Calculated properties

rhombohedral Bi2Te3 (R-3m), interstitial Cu by HSE06 => nearest-neighbor Cu-Te distance (charge state +1) 2.59 Å